Simulation summary

| Compound | Symmetry | Case | measured | Method | Remark | Result |
|---|---|---|---|---|---|---|
| W6TeI10 | R32 | - | - | HSE06 | - | calculated least direct gap 2.35 eV |
| Mg2RhV3O8 | R-3m | - | - | r2SCAN | - | volume 10.7 Å³ per atom |
| NdMgSi2 | I41/amd | - | - | r2SCAN | - | density 4.48 g/cm³; energy above competing phases -23 meV/atom; states at Fermi level 0.24 per eV per atom |
| CoAl3 | P63/mmc | - | - | r2SCAN | - | bulk modulus 140 GPa |
| Ti10O19 | C2/m | - | - | r2SCAN | the magnetic order is undecided | net moment 0.01 μB per atom |
| B2AsP | R3m | - | - | r²SCAN+rVV10 | - | calculated band gap 1.00 eV |
| Ca4Sc7HfZr4AsS23 | P1 | - | - | r²SCAN+rVV10 | - | calculated band gap 1.19 eV |
| Ru4GaAl4Ge | Pmm2 | - | - | r2SCAN | - | density 8.00 g/cm³; energy above competing phases 3 meV/atom; cohesive energy 5.26 eV/atom; states at Fermi level 0.26 per eV per atom |
| Ca3Ni2GeSi3O15 | C2/c | - | - | r2SCAN | - | volume 10.7 Å³ per atom |
| Sc11Ti8Sb8Te3 | I4/mmm | - | - | PBEsol | - | bulk modulus 90 GPa |
| Mn3Nb7O14 | Cmcm | - | - | r2SCAN | - | shear modulus 68 GPa; Young's modulus 177 GPa |
| LuZrCo2Si2 | P21/m | - | - | r2SCAN | - | bulk modulus 141 GPa |
| AgBi6Zr6S19Cl5 | P21/m | - | - | r²SCAN+rVV10 | - | energy of formation -1.20 eV per atom |
| Cs9K3Mn2W4O24 | P1 | - | - | r²SCAN+U | - | mass that the first step gives off as O2 0.9 % |
| In2V3Cl8 | C2/m | - | - | r²SCAN+rVV10 | - | energy of formation -1.49 eV per atom |
| LuHfTaN4 | P21/c | - | - | r2SCAN | - | bulk modulus 183 GPa |
| ZnIn2SnN4 | I-4 | - | - | r²SCAN+rVV10 | - | density 6.77 g/cm³; energy above competing phases 15 meV/atom; cohesive energy 3.84 eV/atom |
| Na2TeO4 | Pbam | (1 1 1) surface plane | - | r2SCAN | - | surface energy 0.62 J/m² |
| Li2Ag8Pb5Mg5S20 | I-4 | (211) surface | - | r²SCAN+rVV10 | may be polar | surface energy 0.56 J/m² |
| Zr5Al3C | P63/mcm | (10-10) surface plane | - | r2SCAN | - | adsorption energy of whole H2O in r2SCAN -0.94 eV |
| Ca3N2 | C2/m | - | Ca3N2 (α, anti-bixbyite, Ia-3): band gap 1.55 eV | HSE06 | - | calculated least direct gap 2.48 eV |
| Ge5SbTe7 | Cm | (0 0 1) surface plane | - | r2SCAN | - | adsorption energy of whole H2O in r2SCAN -0.24 eV |
| A15 Mo3Ir | - | (3 1 0) surface plane | - | PBEsol | - | surface energy 3.21 J/m² |
| Sn5Ge3O12 | R-3 | - | - | r2SCAN | - | density 5.21 g/cm³; energy above competing phases 34 meV/atom; cohesive energy 4.74 eV/atom |